Formula & Symmetry & Functional & Total magnetic moment per atom [μB per atom] \\
\hline
B$_{4}$CN$_{2}$ & P4$_{2}$/mmc, no. 131 & DFT (PBEsol) & 0.00 \\
tetragonal LaC2 & I4/mmm & rev-vdW-DF2 & 0.00 \\
Mg$_{2}$HfRh$_{2}$Ag & P4/mmm, no. 123 & DFT (PBEsol) & 0.00 \\
In$_{2}$AsP & P$\bar{4}$m2, no. 115 & r2SCAN+rVV10 & 0.00 \\
YPS & Pnma & hybrid DFT (HSE06) & 0.00 \\
bismuth arsenate & I4$_{1}$/amd, no. 141 & DFT (r2SCAN) & 0.00 \\
Nb6ON & R-3 & DFT (r2SCAN) & 0.00 \\
TiV$_{2}$O$_{7}$ & Cc, no. 9 & r2SCAN+U+rVV10 & 0.00 \\
AgScV$_{2}$Te$_{4}$ & Pmna, no. 53 & DFT (r2SCAN) & 0.00 \\
BaY2ReN5 & I4/mcm & HSEsol & 0.00 \\
TlAlO$_{3}$ & Pnma, no. 62 & DFT (r2SCAN) & 0.00 \\
KYCd$_{2}$Te$_{4}$ & P$\bar{3}$m1, no. 164 & r2SCAN+rVV10 & 0.00 \\
Ag$_{2}$InAlTe$_{4}$ & I$\bar{4}$, no. 82 & r2SCAN+rVV10 & 0.00 \\
Hf7ZrO16 & P1 & DFT (r2SCAN) & 0.00 \\
MoO(OH) & Pmn2$_{1}$, no. 31 & r2SCAN+U & 0.00 \\
AlV$_{2}$N$_{3}$ & R$\bar{3}$m, no. 166 & DFT (r2SCAN) & 0.00 \\